First-principles data

| crystal | space group | case | method | theoretical band-gap energy [eV] | measured |
|---|---|---|---|---|---|
| Fe4Pt3Ni | P4/mmm | (110) surface, 7.5 Å film | HSEsol | 0.00 | - |
| PdNi2InSb | P3m1, No. 156 | (11-20) slab, 6.3 Å thick film | DFT-HSE06 | 0.00 | - |
| ZrGe3 | - | slab model of the (001) surface, thickness ~10 Å, Hf replacing the outermost Zr atoms | DFT-HSE06 | 0.00 | - |
| Sc4PdIn3 | P4/mmm, No. 123 | (1 1 0) slab, 7.0 Å thick film | HSEsol | 0.00 | - |
| ZrTa2Ir2Ga2 | R-3m, No. 166 | (10-11) slab, 7.4 Å thick film | DFT-r2SCAN | 0.00 | - |
| Ge2SeTe | Cm | - | GW (G0W0 from PBE) | 0.57 | - |
| In5Bi | R32, No. 155 | (10-10) slab, 6.6 Å thick film | HSE12s | 0.00 | - |
| Ru4IrPtNi2Al8 | Fmm2 | - | DFT-HSE06 | 0.00 | - |
| Zr3NbN4 | R-3m, No. 166 | - | optB88-vdW | 0.00 | - |
| C14 TiCr2 | - | (10-10) slab, 8.4 Å thick film | DFT-PBEsol | 0.00 | - |
| HfZrSiGeO8 | I-4m2 | - | DFT-HSE06 | 6.72 | - |
| Sc2Zr2Ag | I4/mmm, No. 139 | - | DFT-HSE06 | 0.00 | - |
| Nb3Ru4Al | P4/mmm | (110) surface, 10.8 Å film | DFT-HSE06 | 0.00 | - |
| magnesium boron nitride (Mg3BN3) | P4/mmm, No. 123 | (1 1 0) slab, 10.9 Å thick film | DFT-HSE06 | 1.52 | - |
| NbMn4P2 | P42/mnm | (001) surface, 7.2 Å film | HISS | 0.00 | - |
| SrCa2PdAl3Ge2 | Amm2, No. 38 | - | DFT-HSE06 | 0.00 | - |
| ordered CdSe0.75S0.25 | P-43m, No. 215 | - | HSE06@PBE | 1.53 | - |
| Cu5Al4 | I4/mmm, No. 139 | (1 1 0) slab, 16.7 Å thick film | DFT-HSE06 | 0.00 | - |
| Ca3Cu2O5 | Immm, No. 71 | (0 1 0) slab, 5.7 Å thick film | DFT-r2SCAN | 0.25 | - |
| Ti2Pt | I4/mmm, No. 139 | (1 0 0) slab, 7.8 Å thick film | r²SCAN+SOC | 0.00 | - |
| ordered Mg0.5Hg0.5F | R-3m, No. 166 | - | DFT-HSE06 | 0.00 | - |
| pyroxene CaZnGe2O6 | - | (0 0 1) slab, 5.2 Å thick film | HISS | 4.99 | - |
| WMo2Cr | F-43m, No. 216 | (1 1 0) slab, 6.5 Å thick film | DFT-PBEsol | 0.00 | - |
| wurtzite aluminum nitride | - | - | DFT-HSE06 | 5.62 | band gap = 6.2 eV (adamantine, 300 K) |